{"compound": "RuAgKCl6", "space_group": "P312, no. 149", "system": "Se at the Cl position (Se_Cl), 16.7% Se doping", "method": "PBEsol", "calculated largest spacing between adjacent energy levels near the Fermi level [eV]": 1.133, "calculated electronic gap between occupied and empty levels [eV]": 0.154}
{"compound": "Ga4N3P", "space_group": "I-42m, no. 121", "system": "neutral P-on-N antisite (P_N) (site 2 of 2), calculated in a cell of 32 atoms", "method": "DD-RSH-CAM", "calculated largest spacing between adjacent energy levels near the Fermi level [eV]": 0.505, "calculated electronic gap between occupied and empty levels [eV]": 0.505}
{"compound": "IrS2O8", "space_group": "C2/m, no. 12", "system": "Cl at the O position (Cl_O) (site 1 of 3), 1-in-24 replacement", "method": "rVV10", "calculated largest spacing between adjacent energy levels near the Fermi level [eV]": 1.476, "calculated electronic gap between occupied and empty levels [eV]": 0.000}
{"compound": "K2AgBi", "space_group": "Cmcm", "system": "Sb substituting for Bi, 1 in 8", "method": "HSE12", "calculated largest spacing between adjacent energy levels near the Fermi level [eV]": 1.624, "calculated electronic gap between occupied and empty levels [eV]": 1.624}